DFT results

| Compound | Case | Method | Result |
|---|---|---|---|
| cubic diamond (C) | substitutional tungsten, charge 0, spin 1, about Td symmetry, nucleus: C with 3 C at 1.50 Å and 1 W at 1.87 Å, 1.87 Å from the atom with the most spin, mean of 4 alike | DFT-HSE06 | isotropic ¹³C hyperfine coupling constant -14.6 MHz; ¹³C anisotropic hyperfine parameter b (A∥ = a + 2b) 0.06 MHz; local spin population from Voronoi analysis 0.043 electrons; N_s↑ − N_s↓ in the atom's PAW sphere -0.005 electrons; atomic p spin population ρ_p (PAW sphere) -0.026 electrons |
| 4H-SiC | palladium substituting for silicon, 4H polytype, charge -1, spin 3/2, on the hexagonal site of Si, about C3v symmetry, nucleus: C with 3 Si at 1.83 to 1.84 Å and 1 Pd at 2.09 Å, 2.09 Å from the atom with the most spin | PBEsol on HSE06 geometries | isotropic ¹³C hyperfine coupling constant 12.7 MHz; ¹³C anisotropic hyperfine parameter b (A∥ = a + 2b) 6.93 MHz; local spin population from Voronoi analysis 0.274 electrons |